Simulation summary

Task: estimate the r2SCAN meta-GGA result for the (0001) surface of RhCo4 (space group R-3m) (10.1 Å film).
Answer: density of states within about 0.2 eV of the Fermi energy 0.864 states/eV per atom, electron spin polarization in an energy window around E_F -63.47 % and largest local magnetic moment (spin contribution) 1.919 μ_B